First-principles data

CaBi2O4 in C2/m, No. 12 by r²SCAN → crystal density 7.06 g cm⁻³, E_hull (compound itself excluded from the hull) 29 meV/atom, cohesive energy (E_coh) 4.42 eV per atom
Os2B in P6_3/mmc, No. 194 by GGA-PBEsol → crystal density 18.83 g cm⁻³, E_hull (compound itself excluded from the hull) 178 meV/atom, electronic DOS g(EF) 0.58 per eV per atom
CaPt2AuB in P4/nmm, No. 129 by r²SCAN → crystal density 13.03 g cm⁻³, E_hull (compound itself excluded from the hull) 82 meV/atom, cohesive energy (E_coh) 5.25 eV per atom, electronic DOS g(EF) 0.21 per eV per atom
Ir6Bi5S2 in R-3m by r²SCAN → crystal density 13.39 g cm⁻³, E_hull (compound itself excluded from the hull) 293 meV/atom, cohesive energy (E_coh) 4.51 eV per atom, electronic DOS g(EF) 0.43 per eV per atom
HfZrRuPtSnTe in Pmm2, No. 25 by r²SCAN → crystal density 10.59 g cm⁻³, E_hull (compound itself excluded from the hull) 116 meV/atom, cohesive energy (E_coh) 5.80 eV per atom
Cs2Nd2(SeO3)(TeO3)I4 in Pm by HSE → crystal density 4.88 g cm⁻³, E_hull (compound itself excluded from the hull) 75 meV/atom
Ti4Nb2GaAlH2 in Amm2 by GGA-PBEsol → crystal density 5.93 g cm⁻³, E_hull (compound itself excluded from the hull) 45 meV/atom, electronic DOS g(EF) 0.63 per eV per atom
NbBeSi in P6_3/mmc, No. 194 by r²SCAN → crystal density 5.58 g cm⁻³, E_hull (compound itself excluded from the hull) 60 meV/atom, cohesive energy (E_coh) 5.41 eV per atom, electronic DOS g(EF) 0.32 per eV per atom
MnCoGe in Pnma by GGA-PBEsol → crystal density 8.36 g cm⁻³, E_hull (compound itself excluded from the hull) 35 meV/atom, electronic DOS g(EF) 0.59 per eV per atom
Ba2PbBiO6 in R-3, No. 148 by r2SCAN+rVV10 → crystal density 8.16 g cm⁻³, E_hull (compound itself excluded from the hull) 2 meV/atom, cohesive energy (E_coh) 4.76 eV per atom, electronic DOS g(EF) 0.09 per eV per atom
Au3Ge2Si3P6 in I-43m by r²SCAN → crystal density 6.38 g cm⁻³, cohesive energy (E_coh) 3.89 eV per atom
NaNbO2 in P-6m2, No. 187 by r²SCAN → crystal density 5.61 g cm⁻³, cohesive energy (E_coh) 5.75 eV per atom
RaCu2O4 in P4/mnc, No. 128 by r2SCAN+U → crystal density 5.92 g cm⁻³, E_hull (compound itself excluded from the hull) 49 meV/atom
ScZrN2 in R-3m, No. 166 by r²SCAN → crystal density 5.82 g cm⁻³, E_hull (compound itself excluded from the hull) 11 meV/atom, cohesive energy (E_coh) 6.92 eV per atom, electronic DOS g(EF) 0.24 per eV per atom
NaAg2 in Fd-3m, No. 227 by revTPSS → crystal density 6.50 g cm⁻³, electronic DOS g(EF) 0.27 per eV per atom
In2Se3 in P6_3mc, No. 186 by optB86b-vdW → crystal density 6.05 g cm⁻³, E_hull (compound itself excluded from the hull) 5 meV/atom; vs expt.: In2Se3 (phase not stated): density = 5.7 g/cm³
MgBe4Se5 in P2_1, No. 4 by r2SCAN+rVV10 → crystal density 4.05 g cm⁻³, E_hull (compound itself excluded from the hull) 40 meV/atom, cohesive energy (E_coh) 4.10 eV per atom
Ag2MgGeTe4 in I-42m, No. 121 by r²SCAN → crystal density 5.34 g cm⁻³, E_hull (compound itself excluded from the hull) 15 meV/atom, cohesive energy (E_coh) 2.87 eV per atom
AcCd2 in Imma by r²SCAN → crystal density 8.46 g cm⁻³, cohesive energy (E_coh) 2.28 eV per atom, electronic DOS g(EF) 0.941 per eV per atom
Nb8InSb in P4/mmm by r²SCAN → crystal density 8.68 g cm⁻³, E_hull (compound itself excluded from the hull) 103 meV/atom, cohesive energy (E_coh) 5.72 eV per atom, electronic DOS g(EF) 1.02 per eV per atom
SnGe in F-43m, No. 216 by r2SCAN+rVV10 → crystal density 5.59 g cm⁻³, E_hull (compound itself excluded from the hull) 29 meV/atom, cohesive energy (E_coh) 3.73 eV per atom, electronic DOS g(EF) 0.00 per eV per atom
In8Pb2Bi in C2/m, No. 12 by r²SCAN → crystal density 8.29 g cm⁻³, cohesive energy (E_coh) 2.44 eV per atom, electronic DOS g(EF) 0.47 per eV per atom
PbSi2O6 in P-31m, No. 162 by r2SCAN+rVV10 → crystal density 6.88 g cm⁻³, E_hull (compound itself excluded from the hull) 34 meV/atom, cohesive energy (E_coh) 5.66 eV per atom
ScBr2Cl in C2/m, No. 12 by r2SCAN+rVV10 → crystal density 3.52 g cm⁻³, E_hull (compound itself excluded from the hull) 34 meV/atom, cohesive energy (E_coh) 4.23 eV per atom
pyrochlore-type WO3 by r²SCAN → crystal density 5.73 g cm⁻³, E_hull (compound itself excluded from the hull) 50 meV/atom, cohesive energy (E_coh) 6.39 eV per atom; vs expt.: WO3 (P21/c): density = 7.16 g/cm³, cohesive energy = 2439.8 kJ/mol (standard enthalpy of atomisation at 298 K)
alpha-SnS by r²SCAN → crystal density 4.90 g cm⁻³, E_hull (compound itself excluded from the hull) -79 meV/atom, cohesive energy (E_coh) 3.60 eV per atom; vs expt.: density = 5.22 g/cm³ (herzenbergite), cohesive energy = 682 kJ/mol (heats of formation)
Al2Ge2S7 in Pmn2_1, No. 31 by r²SCAN → crystal density 2.50 g cm⁻³, E_hull (compound itself excluded from the hull) 44 meV/atom, cohesive energy (E_coh) 3.98 eV per atom
Hf4TeS in P-3m1, No. 164 by r²SCAN → crystal density 11.37 g cm⁻³, E_hull (compound itself excluded from the hull) 76 meV/atom, cohesive energy (E_coh) 5.96 eV per atom, electronic DOS g(EF) 0.33 per eV per atom
MgRh2Sn4 in R-3m, No. 166 by GGA-PBEsol → crystal density 7.74 g cm⁻³, E_hull (compound itself excluded from the hull) 54 meV/atom, electronic DOS g(EF) 0.43 per eV per atom
CaGeN2 in Pca2_1, No. 29 by r²SCAN → crystal density 4.33 g cm⁻³, E_hull (compound itself excluded from the hull) -141 meV/atom, cohesive energy (E_coh) 4.69 eV per atom
Sc7As4Te3 in R-3m, No. 166 by GGA-PBEsol → crystal density 5.45 g cm⁻³, E_hull (compound itself excluded from the hull) 11 meV/atom, electronic DOS g(EF) 0.40 per eV per atom
SrSb2Te4 in R-3m by r2SCAN+rVV10 → crystal density 5.84 g cm⁻³, E_hull (compound itself excluded from the hull) 62 meV/atom, cohesive energy (E_coh) 3.12 eV per atom